Computed values

crystal  system  functional  remark  shortest bond length O-Ti [Å]  longest bond length O-Ti [Å]  bond length O-Si (to the adsorbate) [Å]
TiN(111), with a full layer of O in the places of the next N, and H on one O in three  surface O atom (bonded to 3 Ti, and to Si of the adsorbate; 0.1 Å above the adsorbate-free surface's top heavy atom) beside the adsorbed product of the step O-H* + SiH3(NiPr2) → O-SiH3* + HNiPr2, coverage 1.08 per nm²  r2SCAN+rVV10  an idealized termination; the product may have lower forms  2.15  2.16  1.68
clean (101) face of TiO2 in the anatase structure  surface O atom (bonded to 2 Ti, and to Si of the adsorbate; 0.2 Å above the adsorbate-free surface's top heavy atom) beside reacted SiH2I2 (split into H2ISi (on O and Ti) and I (on Ti)), coverage 0.86 per nm²  r2SCAN+rVV10  other products may be lower  2.03  2.12  1.63